DFT results

Na2O(111)/SnO2(100) heterojunction by r2SCAN+rVV10 with HSE06 band edges => VBM of the film relative to the substrate 2.60 eV, CBM of the film relative to the substrate 3.34 eV
Cmcm AgCuS(010) on Fd-3m Ge(100) by r2SCAN+rVV10 with HSE06 band edges => VBM of the film relative to the substrate -0.734 eV, CBM of the film relative to the substrate -0.276 eV
titanium nitride Ti8N5 (space group P-4m2, #115) by DFT (r2SCAN) => shear modulus of elasticity 105 GPa, Young's modulus E 271 GPa
film of CaAg(010) on CdAs2(100), lattice match 2 by r2SCAN+rVV10 (remark: this method failed a lab check: work of separation) => work of separation W_sep 1.60 J/m²
TiO2(110) (brookite type)–Ni(001) interface by r2SCAN+rVV10 with HSE06 band edges => Schottky barrier to the conduction band 0.447 eV; vs observed: Ni on TiO2 (rutile): Schottky barrier for electrons 1.1 eV (film, 298 K, effective barrier, thermally grown oxide on Ti, current-voltage)
Pnma LaFeO3(110) on P63/mmc MoSe2(0001) by r2SCAN+rVV10 with HSE06 band edges => VBM of the film relative to the substrate -0.764 eV, CBM of the film relative to the substrate 1.49 eV
Sb2Se3(100)/ZnTe(100) heterojunction by r2SCAN+rVV10 with HSE06 band edges => VBM of the film relative to the substrate -1.02 eV, CBM of the film relative to the substrate -1.71 eV
Cmcm KCuO2(010) on P-3m1 La2O3(0001) by r2SCAN+rVV10 with HSE06 band edges => VBM of the film relative to the substrate 1.23 eV, CBM of the film relative to the substrate -1.10 eV
V(100) on top of SrO(100) by r2SCAN+rVV10 with HSE06 band edges (remark: this method failed a lab check: a barrier's change between two metals on one substrate) => Schottky barrier to the conduction band 0.364 eV, Schottky barrier to the valence band 4.41 eV
F-43m GaAs(100) on P4/nmm AgLaOS(001) by r2SCAN+rVV10 with HSE06 band edges => VBM of the film relative to the substrate 0.894 eV, CBM of the film relative to the substrate -0.194 eV
Xe(100)/InSb(100) heterojunction by r2SCAN+rVV10 with HSE06 band edges => VBM of the film relative to the substrate -3.73 eV, CBM of the film relative to the substrate 3.15 eV
PbFI on GeH by r2SCAN+rVV10 => interlayer binding energy 7.20 meV/Å^2, d_interlayer 2.88 angstrom, interface dipole potential step -0.0871 eV